First-principles data

Within HISS, hydrogen interstitial near the heterointerface of an amorphous HfO2 film on amorphous In3GaZn2O8 (3.0 Å inside a-In3GaZn2O8 from interface 1, coordinated by 1 O (q = +1) or by 1 Hf and 1 Zn (q = -1)) (remark: one site in one model; shallow levels aren't counted) is found to have a stable defect charge from VBM to CBM of amorphous In3GaZn2O8 of 1 e.